{"formula": "RhPt₃", "sg": "Pmmm, No. 47", "xc": "DFT (r2SCAN)", "density of states within about 0.2 eV of the Fermi energy [states/eV per atom]": 1.786, "average Fermi velocity [10⁵ m/s]": 3.265, "direction-averaged Drude plasma frequency [eV]": 7.764, "product of resistivity and electron mean free path, averaged over directions [10⁻¹⁶ Ω m²]": 3.651, "ΔE relative to Pm3̄m [meV per atom]": 3.93}
{"formula": "rock-salt InP", "sg": "Fm-3m", "case": "-1.5% uniaxial strain along [111]", "xc": "revTPSS", "density of states within about 0.2 eV of the Fermi energy [states/eV per atom]": 0.520, "average Fermi velocity [10⁵ m/s]": 7.148, "E_strain [meV per atom]": 1.360, "applied uniaxial stress (σ > 0 for tension) [GPa]": -1.188}
{"formula": "La₂InTe", "sg": "P4/mmm, No. 123", "xc": "HISS", "density of states within about 0.2 eV of the Fermi energy [states/eV per atom]": 0.715, "average Fermi velocity [10⁵ m/s]": 3.833, "C11 [GPa]": 63.58, "C12 [GPa]": 74.80, "C13 [GPa]": 12.66, "C33 [GPa]": 125.0}
{"formula": "Ga₂AlAs₃", "sg": "P3̄m1, No. 164", "case": "on the lattice of In2AlAs3", "xc": "hybrid DFT (HSE06)", "density of states within about 0.2 eV of the Fermi energy [states/eV per atom]": 0.496}
{"formula": "Si₃C", "sg": "P3m1, No. 156", "case": "at 15 GPa", "xc": "GFN1-xTB (tight binding)", "density of states within about 0.2 eV of the Fermi energy [states/eV per atom]": 0.184, "average Fermi velocity [10⁵ m/s]": 2.878}
{"formula": "Cu2InSnSb2", "sg": "R3m", "xc": "hybrid DFT (HSE06)", "density of states within about 0.2 eV of the Fermi energy [states/eV per atom]": 0.273}
{"formula": "ScZrLiZn", "sg": "P4mm, No. 99", "xc": "optB86b-vdW", "density of states within about 0.2 eV of the Fermi energy [states/eV per atom]": 1.084, "average Fermi velocity [10⁵ m/s]": 1.535}
{"formula": "Hf₃S₃Se₂Te", "sg": "P3m1, No. 156", "xc": "rVV10", "density of states within about 0.2 eV of the Fermi energy [states/eV per atom]": 0.213, "Hill-averaged shear modulus G_H [GPa]": 22.45, "VRH Young's modulus [GPa]": 55.71, "C11 [GPa]": 111.6, "C12 [GPa]": 22.92, "C13 [GPa]": 11.85}
{"formula": "La2Ir2Au", "sg": "Immm", "xc": "SCAN", "density of states within about 0.2 eV of the Fermi energy [states/eV per atom]": 0.645}
{"formula": "V₇Mo", "sg": "I4/mmm, No. 139", "xc": "OFR2", "density of states within about 0.2 eV of the Fermi energy [states/eV per atom]": 1.558}
{"formula": "B₃AlP₂As₂", "sg": "R3m, No. 160", "xc": "DFT (LDA)", "density of states within about 0.2 eV of the Fermi energy [states/eV per atom]": 0.145}
{"formula": "AsTe₂", "sg": "P3̄m1, No. 164", "xc": "DFT (r2SCAN)", "density of states within about 0.2 eV of the Fermi energy [states/eV per atom]": 0.619, "average Fermi velocity [10⁵ m/s]": 9.881, "direction-averaged Drude plasma frequency [eV]": 9.251, "ab-plane unscreened plasma frequency [eV]": 8.838, "Drude plasma energy ħω_p along the c axis [eV]": 10.03, "product of resistivity and electron mean free path, averaged over directions [10⁻¹⁶ Ω m²]": 7.311}
{"formula": "Hf₂ZrAg", "sg": "P4/mmm, No. 123", "case": "on the lattice of Hf2NbAg", "xc": "DFT (LDA)", "density of states within about 0.2 eV of the Fermi energy [states/eV per atom]": 1.186, "average Fermi velocity [10⁵ m/s]": 3.529}
{"formula": "PdInSn", "sg": "P6₃mc, No. 186", "xc": "DFT (LDA)", "density of states within about 0.2 eV of the Fermi energy [states/eV per atom]": 0.355}
{"formula": "VZn₇", "sg": "Fm3̄m, No. 225", "xc": "DFT (LDA)", "density of states within about 0.2 eV of the Fermi energy [states/eV per atom]": 0.381}
{"formula": "WIr₂", "sg": "Cmcm, No. 63", "xc": "HISS", "density of states within about 0.2 eV of the Fermi energy [states/eV per atom]": 0.386}
{"formula": "TaSi", "sg": "Pnma, No. 62", "case": "+1% uniaxial strain along [001]", "xc": "DFT (r2SCAN)", "density of states within about 0.2 eV of the Fermi energy [states/eV per atom]": 0.463, "E_strain [meV per atom]": 1.598, "applied uniaxial stress (σ > 0 for tension) [GPa]": 3.334}
{"formula": "Ta₂NbMo₃", "sg": "R3̄m, No. 166", "case": "on the lattice of Hf2NbMo3", "xc": "DFT (PBEsol)", "density of states within about 0.2 eV of the Fermi energy [states/eV per atom]": 0.743, "direction-averaged Drude plasma frequency [eV]": 4.171, "ab-plane unscreened plasma frequency [eV]": 4.287, "Drude plasma energy ħω_p along the c axis [eV]": 3.928, "product of resistivity and electron mean free path, averaged over directions [10⁻¹⁶ Ω m²]": 12.81, "resistivity–mean free path product in the basal plane [10⁻¹⁶ Ω m²]": 12.45}
{"formula": "Ta2NbRu", "sg": "P4/mmm", "case": "-2.25% biaxial strain in the (100) plane, other dimensions held", "xc": "DFT (r2SCAN)", "density of states within about 0.2 eV of the Fermi energy [states/eV per atom]": 0.466, "average Fermi velocity [10⁵ m/s]": 5.922, "E_strain [meV per atom]": 28.68, "average in-plane normal stress (+ tensile, − compressive) [GPa]": -12.94}
{"formula": "HfNb₂Au", "sg": "P4/mmm, No. 123", "xc": "DFT (LDA)", "density of states within about 0.2 eV of the Fermi energy [states/eV per atom]": 0.814}
{"formula": "TiVN", "sg": "P4/mmm, No. 123", "case": "on the lattice of TiTaN", "xc": "DFT (r2SCAN)", "density of states within about 0.2 eV of the Fermi energy [states/eV per atom]": 0.447, "average Fermi velocity [10⁵ m/s]": 2.592, "direction-averaged Drude plasma frequency [eV]": 3.257, "ab-plane unscreened plasma frequency [eV]": 3.479, "Drude plasma energy ħω_p along the c axis [eV]": 2.761, "product of resistivity and electron mean free path, averaged over directions [10⁻¹⁶ Ω m²]": 17.78}
{"formula": "Pt2Se3Te", "sg": "P3m1", "case": "-2% uniaxial strain along [1-100]", "xc": "optB88-vdW", "density of states within about 0.2 eV of the Fermi energy [states/eV per atom]": 0.283, "E_strain [meV per atom]": 2.939, "applied uniaxial stress (σ > 0 for tension) [GPa]": -2.032}
{"formula": "YScSi", "sg": "I4/mmm, No. 139", "xc": "PBEsol+U", "density of states within about 0.2 eV of the Fermi energy [states/eV per atom]": 1.300}
{"formula": "NbRh₂Zn", "sg": "P4/mmm, No. 123", "case": "on the lattice of MoRh2Zn", "xc": "hybrid DFT (HSE06)", "density of states within about 0.2 eV of the Fermi energy [states/eV per atom]": 0.567, "average Fermi velocity [10⁵ m/s]": 6.752}